DFT results

clean TiN(100) vs. amorphous Si₃N₄ (4.3 NH₂/nm², 4.3 NH/nm²), initial uptake of RuO4 after the inhibitor trimethoxy(propyl)silane (100 Pa; a layer with a one-molecule gap in each cell wherever it stays), precursor pressure of 10 Pa by transition-state theory on rev-vdW-DF2//r2SCAN+rVV10 (no better than guessing on published processes) (remark: this method missed its lab check on sticking probabilities; first steps on ideal surfaces, not a film's selectivity; one patch of a glass that a learned potential made; the limits are for a further step that takes 1 s or no time; the slab has a lower form; this approach missed its lab check on selectivity) -> lower-bound estimate of the decadic logarithm of the uptake-rate ratio of TiN(100) to Si₃N₄ at 350 °C 7.8, upper limit of the base-10 logarithm of the uptake rate on TiN(100) relative to Si₃N₄ at 350 °C 10.1